Simulation summary

Crystal, System, Method, Remark, ⁶⁹Ga quadrupolar coupling constant C_Q [MHz], Voronoi spin population of the atom [electrons]
GaN, "V_Ga-F_N associate, charge +2, spin 3/2, about Cs symmetry, nucleus: Ga with 4 N at 1.93 to 1.94 Å, 1.93 Å from the atom with the most spin, mean of 2 alike, the lower in isotropic coupling's size of 2 such", r2SCAN on HSE06 geometries, a state with opposed spins is lower; the ground state is unsure, 11.1, -0.006